Simulation summary

With PBEsol, we obtain for orthorhombic V2Pd3 (space group Cmcm) a density of states N(E) averaged over approximately EF ± 0.2 eV of 1.278 states/eV per atom.